Computed values

At the DFT-r2SCAN level, LaSc5Ir4 (P4/mmm) shows a volume-normalised absorption cross-section of a small spherical particle in water over 400–700 nm of 23 μm²/μm³ and a volume-normalised absorption cross-section of a small spherical particle in water over 700–1350 nm of 4.2 μm²/μm³.

At the r²SCAN+rVV10 shifted to the HSE06 gap level, C20H34N4O4S2 (P-1) shows a direct absorption edge (α = 1 μm⁻¹) of 4.25 eV, a calculated excess of the optical onset over the energy gap of 0.09 eV, a direct absorption edge (α = 10 μm⁻¹) of 4.48 eV, an α at 589 nm (direct transitions only) of 0.00 per μm and an ideal PCE at 0.5 μm absorber thickness (direct transitions only) of 0.0 %.

According to DFT-r2SCAN, orthorhombic Au$_{8}$La$_{3}$Sn$_{3}$ (Immm) has a free-carrier plasma frequency of 3.20 eV, a root-mean-square Fermi velocity of 4.81 ×10⁵ m/s, a ρλ of 24.5 ×10⁻¹⁶ Ω m², a smallest intraband plasma frequency of 2.89 eV, an ω$_{p}$,max of 3.73 eV and a resistivity–mean free path product along the best axis of 18.2 ×10⁻¹⁶ Ω m².

According to DFT-r2SCAN, orthorhombic Mo$_{3}$VW$_{2}$ (Cmmm) has a C44 of 108 GPa, a C55 of 164 GPa and a C66 of 105 GPa.